Computed values

Q: What does DFT-LDA give for tetragonal NaBiTi2O6 (sodium bismuth titanate) in P4mm, tetragonal (remark: doubtful: it relaxed to a cell whose proportions differ from the given one's by over 8%)?
A: The V/N is 12 A^3/atom.